DFT results

SrTe3Zn2 (space group #164) was studied in DFT-PBEsol, where its E_form equals -0.58 eV atom⁻¹.